DFT results

We ran PBEsol on randomly placed Si atoms on Ta sites in Ta2N (space group P-3m1) (6.1 per 100 lattice sites, or 9% of the Ta sites) (remark: many defects may have changed form on relaxing; a cell changed shape, which a film might not allow) and found that its N(E_F) is 0.41 states/(eV atom).
When B occupying an interstitial site at a ⟨100⟩ dislocation of edge character in W (space group Im-3m) (b = ⟨100⟩, ξ ∥ ⟨011⟩, (011) glide plane, defect repeated periodically every 8.9 Å along the line) is calculated with RPBE on PBEsol geometries (remark: the same calculation in r2SCAN missed its lab check), the defect–dislocation binding energy, positive for attraction is 3.61 eV.
When H2 adsorbed on Si(100)-(2×1), with one H on each dimer atom, carrying the product of MoO2Br2 → MoOBr2(H)* + O* (with what it took from the surface in brackets) (supercell area 1.18 nm², p_gas = 10 Pa) is calculated with transition-state theory on rev-vdW-DF2//r²SCAN+rVV10 (remark: not checked against measurements), the log₁₀ of the equilibrium fractional surface coverage of the undissociated molecule at 250 °C, reactions excluded is -7.2.
We ran LAK on r²SCAN geometries on an O atom (bonded to 3 In and 1 Zn; 3.78 Å from the defect) at an O vacancy (charge 0; the missing O was bonded to 2 In, 1 Ga and 1 Zn; nearest metals In at 1.5 Å, In at 1.7 Å, Ga at 2.3 Å, Zn at 2.9 Å and Ga at 3.4 Å) in amorphous In-Ga-Zn oxide (In:Ga:Zn = 3:1:2) (remark: such values missed their lab check; a learned potential made the glass; includes a lasting rearrangement of the glass) and found that its ¹⁷O NMR quadrupolar coupling parameter C_Q is -1.71 MHz.
When the elementary step CH3CH2OH* + * → CH2CH2OH* + H* on Ru(0001) is calculated with rev-vdW-DF2 (remark: this method missed its lab check), the E_TS − E_IS, with the adsorbed reactant as initial state is 0.59 eV and the transition-state level on the energy profile, with the gas-phase reactant as zero is -0.24 eV.
We ran transition-state theory on ωB97M-V//r²SCAN+rVV10 on the reaction [C2H3O2]* + Ru(dmbd)(CO)3 → [C2H3O2]Ru(dmbd)(CO)2* + CO (Ru(dmbd)(CO)3 = tricarbonyl(2,3-dimethylbutadiene)ruthenium) at a full inhibitor layer of acetic acid (bound by AcOH + OH* → C2H3O2* + H2O; 3.4 per nm²) on amorphous SiO2 with 4.1 OH/nm² (supercell area 1.45 nm², p_gas = 10 Pa) (remark: not checked against measurements; an unconfirmed saddle; one patch of a glass that a learned potential made; the slab has a lower form; with estimated vibrations) and found that its Arrhenius activation energy of the reaction from the adsorbed state at 250 °C is 1.67 eV, its log10[k(250 °C)/s⁻¹] for the adsorbed precursor state reacting is -1.9, its lg(k_rev/s⁻¹), T = 250 °C is 7.2 and its log10 of the reaction probability per surface collision at 250 °C is -13.3.
We ran r2SCAN on a Si dangling bond (backed by three Si, a model of the Pb1 centre) with added H near the interface of SiO2/Si(001) interface (model 3) (d_int = 1.1 Å (in Si, from interface #1)) (remark: one site in one model; a lower structure may be missing; the same calculation in HSE06 missed its lab check) and found that its E_bind of H (isolated-atom reference, positive = stable against loss of the atom), same charge 0 with and without the atom is 3.32 eV, its H detachment energy to a free atom (electron chemical potential at the Si valence band top, positive if bound) is 3.32 eV, its binding energy E_b with respect to a free H atom (E_F at Si mid-gap, E_b > 0 if bound) is 3.32 eV and its H detachment energy to a free atom (electron chemical potential at the Si conduction band bottom, positive if bound) is 3.32 eV.
When a Co substitutional on Ge (Co_Ge) in rutile GeO2 (lowest formation energy configuration for each q) is calculated with r2SCAN (remark: one charge would lose its carrier to a band; not checked against measurements), the ε(1-/2-) − E_v is 2.86 eV, the rate of change with pressure of E_T − E_V for the (-1/-2) level is 44 meV/GPa and the d(E_C − E_T)/dp, -1/-2 level is 8 meV/GPa.
When C2H2(ads) on clean Mo(110) (non-dissociative adsorption, θ = 0.89 nm⁻²) is calculated with rev-vdW-DF2, the shortest C(adsorbate)-Mo(surface) bond length is 2.16 Å.
When a Zn atom (bonded to 4 O; 2.99 Å from the defect) at an O vacancy (charge 0; the missing O was bonded to 1 In, 1 Ga and 2 Zn; nearest metals Zn at 2.1 Å, Ga at 2.2 Å, In at 2.3 Å, Zn at 2.4 Å and Zn at 3.0 Å) in low-density a-InGaZnO4 (ρ = 4.75 g/cm³) is calculated with r2SCAN (remark: such values missed their lab check; a learned potential made the glass), the ⁶⁷Zn quadrupolar coupling constant C_Q is 30.4 MHz and the asymmetry η_Q of the quadrupole coupling tensor is 0.46.
When a freestanding (001)-oriented tetragonal HfO2 (P42/nmc) thin film with a thickness of 3 cation layers (Miller indices referred to a 3.6 × 3.6 × 5.2 Å cell, clean surface, symmetry-constrained) is calculated with r²SCAN+rVV10 (remark: not checked against measurements; keeps its phase only while its symmetry is held), the surface stress f_xx (x along the 5.04 Å cell edge, tensile > 0) is 2.09 N/m, the surface stress perpendicular to the 5.04 Å cell edge (tensile positive) is 2.09 N/m and the magnitude of the surface shear stress along the 5.04 Å cell edge is 0.01 N/m.
When a N–H defect pair (N_i–H_i) in gallium nitride GaN (charge state +1, total spin 1/2, approximate point group C1) is calculated with HSE06, the total gallium spin population is 0.04 electrons, the total hydrogen spin population is 0.01 electrons and the total nitrogen spin population is 0.94 electrons.